Calculated properties

With PBEsol, we obtain for a wolframite NbInO4(001) slab (10.3 Å thin film) an average nearest-neighbor distance of 1.924 Å, a slab thickness between the outermost nuclei of 9.419 Å and a min. internuclear distance of 1.791 Å.
Calculations on a Si4C(110) slab (I4_1/amd, #141) (9.9 Å thin film) with HSE06 yield a calculated E_gap of 0.00 eV. Experimentally, Si0.8C0.2 (alloy, amorphous) has a band gap of 2.0 eV (film, plasma-deposited from SiH4 and C2H4).
Calculations on the (100) surface of Pt7Ni4 (P-1) (9.1 Å film) with PBEsol yield an average nearest-neighbor distance of 2.544 Å, a slab thickness between the outermost nuclei of 8.176 Å and a min. internuclear distance of 2.484 Å.
Calculations on ZnNaKSe2 (C2/c, #15) with r2SCAN yield a calculated minimum direct band gap of 2.421 eV.
With rev-vdW-DF2, we obtain for Zn2CdSe2Te (P3m1, #156) a conduction-band effective mass of 0.06 mₑ.
Calculations on a Ga5NP4(100) slab (Imm2, #44) (7.4 Å thin film) with r2SCAN yield an electron affinity of 3.91 eV.
Calculations on Zn6Cu5Pt (Immm, #71) with PBEsol yield a length of lattice vector a of 3.810 Å, a b-axis length of 6.944 Å and a c of 11.47 Å.
Calculations on Ni2TiZrGe2 (R3m, #160) with r2SCAN yield a length of lattice vector a of 4.055 Å, a c of 19.95 Å, a ρ of 7.043 g/cm^3, an average nearest-neighbor distance of 2.431 Å and a min. internuclear distance of 2.389 Å.
With r2SCAN, we obtain for B_C (next to 3 Ta and 3 V) in VTaHfC2 (R3m, #160) (1 out of 14) an electronic density of states near the Fermi level (within about 0.4 eV) of 0.466 states/eV per atom.
Calculations on W2SeTe3 (P21/m) with TASK (remark: doubtful) yield a mh* (harmonic average over directions) of 1.252 mₑ.
With PET-OMat-S (machine-learned potential), we obtain for W substituting for Mo in Ti4MoC4N (R-3m) (1 in 4) a substitution energy of 0.07 eV.
With HSE06, we obtain for MoKCs2Cl6 (Fm-3m, #225) (remark: doubtful) a conduction-band effective mass of 1.87 mₑ.